DFT results

We ran r²SCAN on rhombohedral intermetallic Li3Pt2In3 (R3m) and found that its reflectivity for light of wavelength 450 nm is 34 %, its reflectivity for light of wavelength 550 nm is 59 %, its reflectivity for light of wavelength 633 nm is 81 % and its reflectivity for light of wavelength 650 nm is 83 %.
When monoclinic intermetallic La4Pt2Au5 (P2/m) is calculated with r²SCAN, the reflectivity for light of wavelength 450 nm is 41 %, the reflectivity for light of wavelength 550 nm is 42 %, the reflectivity for light of wavelength 633 nm is 46 % and the reflectivity for light of wavelength 650 nm is 47 %.
We ran r²SCAN on Ag4ZnAl (Cmmm) and found that its reflectivity for light of wavelength 450 nm is 54 %, its reflectivity for light of wavelength 550 nm is 63 %, its reflectivity for light of wavelength 633 nm is 82 % and its reflectivity for light of wavelength 650 nm is 84 %.
When tetragonal intermetallic HfTiZn (P4/nmm) is calculated with r²SCAN, the reflectivity for light of wavelength 450 nm is 52 %, the reflectivity for light of wavelength 550 nm is 54 %, the reflectivity for light of wavelength 633 nm is 54 % and the reflectivity for light of wavelength 650 nm is 53 %.
When SrCa3Zn2 (P4mm) is calculated with r²SCAN, the reflectivity for light of wavelength 450 nm is 51 %, the reflectivity for light of wavelength 550 nm is 74 %, the reflectivity for light of wavelength 633 nm is 76 % and the reflectivity for light of wavelength 650 nm is 76 %.
We ran r²SCAN on hexagonal intermetallic YPdPt4 (P-6m2) and found that its reflectivity for light of wavelength 450 nm is 60 %, its reflectivity for light of wavelength 550 nm is 63 %, its reflectivity for light of wavelength 633 nm is 64 % and its reflectivity for light of wavelength 650 nm is 65 %.
We ran r²SCAN on rhombohedral intermetallic Zn12InAl6 (R-3m) and found that its reflectivity for light of wavelength 450 nm is 85 %, its reflectivity for light of wavelength 550 nm is 85 %, its reflectivity for light of wavelength 633 nm is 85 % and its reflectivity for light of wavelength 650 nm is 84 %.
We ran r²SCAN on Ca3Au8Si3 (C2/m) and found that its reflectivity for light of wavelength 450 nm is 53 %, its reflectivity for light of wavelength 550 nm is 59 %, its reflectivity for light of wavelength 633 nm is 60 % and its reflectivity for light of wavelength 650 nm is 60 %.
When Ba4SiTeI2 (P2/m) is calculated with r2SCAN+rVV10, the reflectivity for light of wavelength 450 nm is 20 %, the reflectivity for light of wavelength 550 nm is 21 %, the reflectivity for light of wavelength 633 nm is 21 % and the reflectivity for light of wavelength 650 nm is 20 %.
When hexagonal intermetallic Ti9W4Co (P6_3/mmc) is calculated with r²SCAN, the reflectivity for light of wavelength 450 nm is 55 %, the reflectivity for light of wavelength 550 nm is 57 %, the reflectivity for light of wavelength 633 nm is 58 % and the reflectivity for light of wavelength 650 nm is 58 %.
When tetragonal intermetallic MoPt9Cu2 (P4/mmm) is calculated with r²SCAN, the reflectivity for light of wavelength 450 nm is 68 %, the reflectivity for light of wavelength 550 nm is 69 %, the reflectivity for light of wavelength 633 nm is 73 % and the reflectivity for light of wavelength 650 nm is 73 %.
When RhUS3 (Pnma) is calculated with r²SCAN, the reflectivity for light of wavelength 450 nm is 36 %, the reflectivity for light of wavelength 550 nm is 37 %, the reflectivity for light of wavelength 633 nm is 39 % and the reflectivity for light of wavelength 650 nm is 40 %.
We ran r²SCAN on monoclinic ordered SrIn0.5Ga1.5 (Cm) and found that its reflectivity for light of wavelength 450 nm is 62 %, its reflectivity for light of wavelength 550 nm is 61 %, its reflectivity for light of wavelength 633 nm is 55 % and its reflectivity for light of wavelength 650 nm is 55 %.
When hexagonal intermetallic LiDySn (P6_3mc) is calculated with r²SCAN, the reflectivity for light of wavelength 450 nm is 38 %, the reflectivity for light of wavelength 550 nm is 49 %, the reflectivity for light of wavelength 633 nm is 53 % and the reflectivity for light of wavelength 650 nm is 53 %.
When CuPt-type AgPd is calculated with r²SCAN, the reflectivity for light of wavelength 450 nm is 55 %, the reflectivity for light of wavelength 550 nm is 56 %, the reflectivity for light of wavelength 633 nm is 59 % and the reflectivity for light of wavelength 650 nm is 60 %.
When orthorhombic Ca3RhN3 (calcium rhodium nitride) (Cmcm) is calculated with r²SCAN, the reflectivity for light of wavelength 450 nm is 32 %, the reflectivity for light of wavelength 550 nm is 26 %, the reflectivity for light of wavelength 633 nm is 26 % and the reflectivity for light of wavelength 650 nm is 27 %.
When Ag2Au3Ga (C2/c) is calculated with r²SCAN, the reflectivity for light of wavelength 450 nm is 57 %, the reflectivity for light of wavelength 550 nm is 81 %, the reflectivity for light of wavelength 633 nm is 85 % and the reflectivity for light of wavelength 650 nm is 85 %.
When Pd8Au2P (Immm) is calculated with r²SCAN, the reflectivity for light of wavelength 450 nm is 53 %, the reflectivity for light of wavelength 550 nm is 59 %, the reflectivity for light of wavelength 633 nm is 64 % and the reflectivity for light of wavelength 650 nm is 65 %.
When Pd8InP2 (C2/m) is calculated with r²SCAN, the reflectivity for light of wavelength 450 nm is 50 %, the reflectivity for light of wavelength 550 nm is 54 %, the reflectivity for light of wavelength 633 nm is 56 % and the reflectivity for light of wavelength 650 nm is 57 %.
When tetragonal intermetallic RhGa5 (I4/mcm) is calculated with r²SCAN, the reflectivity for light of wavelength 450 nm is 61 %, the reflectivity for light of wavelength 550 nm is 59 %, the reflectivity for light of wavelength 633 nm is 56 % and the reflectivity for light of wavelength 650 nm is 55 %.
We ran r2SCAN+U on cubic BaW4O12 (barium tungsten oxide) (Im-3m) and found that its reflectivity for light of wavelength 450 nm is 10 %, its reflectivity for light of wavelength 550 nm is 2 %, its reflectivity for light of wavelength 633 nm is 22 % and its reflectivity for light of wavelength 650 nm is 46 %.
We ran r²SCAN on tetragonal intermetallic SrAg9Zn2 (I4_1/amd) and found that its reflectivity for light of wavelength 450 nm is 84 %, its reflectivity for light of wavelength 550 nm is 88 %, its reflectivity for light of wavelength 633 nm is 89 % and its reflectivity for light of wavelength 650 nm is 89 %.
We ran r²SCAN on Y3Ga4Si2 (C2/m) and found that its reflectivity for light of wavelength 450 nm is 50 %, its reflectivity for light of wavelength 550 nm is 59 %, its reflectivity for light of wavelength 633 nm is 59 % and its reflectivity for light of wavelength 650 nm is 58 %.
When Ti3Sn (Pmmn) is calculated with r²SCAN, the reflectivity for light of wavelength 450 nm is 50 %, the reflectivity for light of wavelength 550 nm is 51 %, the reflectivity for light of wavelength 633 nm is 53 % and the reflectivity for light of wavelength 650 nm is 54 %.